Simulation summary

| formula | case | functional | remark | nuclear quadrupole interaction constant C_Q(¹¹⁵In) [MHz] |
|---|---|---|---|---|
| a-InGaZnO4 at a low density of 4.75 g/cm³ | In atom (bonded to 5 O at 2.04 to 2.20 Å), defect-free, quenched sample 6 | HSE06 on r2SCAN geometries | such values missed their lab check, which had only other elements; a learned potential made the glass | -163 |